Calculated properties

| Formula | Space group | Functional | Effective e33 along the optimum direction [C/m2] | Maximum d33 over all directions [pC/N] | max. piezo charge constant d (shear mode) [pC/N] | Absolute value of the hydrostatic piezoelectric modulus dh [pC/N] | Effective g33 along the optimum direction [mV m/N] | Square of the maximum thickness-mode electromechanical coupling factor [%] |
|---|---|---|---|---|---|---|---|---|
| Ba3MgO9TiW | P63mc, No. 186 | r²SCAN | 0.30 | 1.4 | 1.5 | 0.7 | 7.0 | 0.2 |
| FNbO4Zr | P2221, No. 17 | r²SCAN | 0.05 | 0.4 | 2.0 | 0.0 | 2.0 | 0.0 |
| wurtzite MgTe | P63mc, No. 186 | r2SCAN+rVV10 and r2SCAN | 0.26 | 7.3 | 10.6 | 0.0 | 105 | 1.6 |
| chalcopyrite InLiSe2 | - | r2SCAN+rVV10 and r2SCAN | 0.19 | 4.3 | 9.2 | 0.0 | 58.9 | 0.7 |
| CaO12Pt2Sr7 | R32, No. 155 | r²SCAN | 0.03 | 0.3 | 0.5 | 0.0 | 2.3 | 0.0 |
| Ca4GeSe5 | I4, No. 79 | r2SCAN+rVV10 and r2SCAN | 0.48 | 8.2 | 19.4 | 3.9 | 38.6 | 1.3 |